Computed values

rhombohedral Ni2Sc2SnTe (R3m, no. 160) (under 3 GPa) was studied in DFT-PBEsol, where its (V − V_0)/V_0 equals -2.604 %. 2H-S2Ta (under 3 GPa) was studied in PBE+D3(BJ), where its (V − V_0)/V_0 equals -5.115 %. Within DFT-PBE, tetragonal PbTe2Zn (I4/mcm, no. 140) (under 2 GPa) is found to have a (V − V_0)/V_0 of -4.392 %. 2H-WSe2 (P63/mmc) (at 2 GPa) was studied in rev-vdW-DF2, where its (V − V_0)/V_0 equals -3.966 %. Within DFT-PBEsol, Li2SrSiO4 (P3121) (at 15 GPa) is found to have a (V − V_0)/V_0 of -11.33 %. Within r²SCAN+D3(BJ), 1T-Se2Ti (under 1.5 GPa) is found to have a (V − V_0)/V_0 of -3.847 %. Within PBE+D3(BJ), trigonal ReS3SeTi (P3m1, no. 156) (under 3 GPa) is found to have a (V − V_0)/V_0 of -5.189 %. tetragonal FeGa2Te4 (P-42m, no. 111) (under 1.5 GPa) was studied in DFT-PBE, where its (V − V_0)/V_0 equals -4.336 %. rhombohedral ordered Sn0.125Ge0.125Si0.75 (R3m, no. 160) (under 2 GPa) was studied in DFT-PBE, where its (V − V_0)/V_0 equals -2.480 %. Within PBE+D3(BJ), In4Se3S (R3m) (at 1 GPa) is found to have a (V − V_0)/V_0 of -3.119 %. Within DFT-PBEsol, CdSbAlS4 (I-4) (at 3 GPa) is found to have a (V − V_0)/V_0 of -8.436 %. Within DFT-PBEsol, rhombohedral COV2 (R-3m, no. 166) (under 1.5 GPa) is found to have a (V − V_0)/V_0 of -0.545 %. Within DFT-PBEsol, NaYBi6 (P4/mmm) (at 3 GPa) is found to have a (V − V_0)/V_0 of -4.965 %. Within PBE+D3(BJ), hexagonal AlBNP (P-6m2, no. 187) (under 1 GPa) is found to have a (V − V_0)/V_0 of -3.736 %. Within DFT-PBE, Pb2SnTi3O9 (P4/mmm) (at 2 GPa) is found to have a (V − V_0)/V_0 of -1.123 %. rhombohedral C9Ge2Sn3 (R3m, no. 160) (under 0.5 GPa) was studied in rev-vdW-DF2, where its (V − V_0)/V_0 equals -0.462 %. rhombohedral ordered Hf0.5Ti0.5O (R-3m, no. 166) (under 5 GPa) was studied in DFT-PBEsol, where its (V − V_0)/V_0 equals -2.063 %. Within DFT-PBE, ZrO2 (P42/nmc) (at 6 GPa) is found to have a (V − V_0)/V_0 of -3.358 %. Within r²SCAN+D3(BJ), rhombohedral BInN2 (R3, no. 146) (under 10 GPa) is found to have a (V − V_0)/V_0 of -9.239 %. Within DFT-PBEsol, tetragonal Cd2LaN4Ta (I-4m2, no. 119) (under 12 GPa) is found to have a (V − V_0)/V_0 of -6.811 %. Within DFT-PBEsol, θ-NTa (under 9 GPa) is found to have a (V − V_0)/V_0 of -2.328 %. hexagonal ReS2Te2Zr (P-6m2, no. 187) (under 1.5 GPa) was studied in r²SCAN+D3(BJ), where its (V − V_0)/V_0 equals -3.840 %. NiCu7In4 (P-3m1) (at 12 GPa) was studied in DFT-r2SCAN, where its (V − V_0)/V_0 equals -7.725 %. tetragonal Br4PbSr (P4/nmm, no. 129) (under 2 GPa) was studied in r²SCAN+D3(BJ), where its (V − V_0)/V_0 equals -8.072 %. Within DFT-r2SCAN, rhombohedral Al2LuO6Y (R32, no. 155) (under 3 GPa) is found to have a (V − V_0)/V_0 of -1.349 %. Within DFT-r2SCAN, GaAl5P3As3 (P3m1) (at 1 GPa) is found to have a (V − V_0)/V_0 of -1.196 %. Within DFT-PBE, tetragonal HfO6Pb2Zr (P4/mmm, no. 123) (under 9 GPa) is found to have a (V − V_0)/V_0 of -4.918 %. rhombohedral C5Ti8 (R-3m, no. 166) (under 12 GPa) was studied in DFT-PBE, where its (V − V_0)/V_0 equals -6.067 %. tetragonal HfNbO4 (P-4m2, no. 115) (under 15 GPa) was studied in DFT-PBEsol, where its (V − V_0)/V_0 equals -6.152 %. rhombohedral Al4C5HfZr (R3m, no. 160) (under 3 GPa) was studied in DFT (LDA), where its (V − V_0)/V_0 equals -1.423 %. Within DFT-PBEsol, rhombohedral AlGaO6Sc2 (R3, no. 146) (under 5 GPa) is found to have a (V − V_0)/V_0 of -2.554 %. Within DFT-r2SCAN, In2AlAs2Sb (P3m1) (at 2 GPa) is found to have a (V − V_0)/V_0 of -3.324 %.